DFT results

VMn4Co14 (No. 2)
functional: r²SCAN
volume: 11.5 Å³ per atom

Na2MgGeTe4 (No. 121)
functional: r2SCAN+rVV10
volume: 35.4 Å³ per atom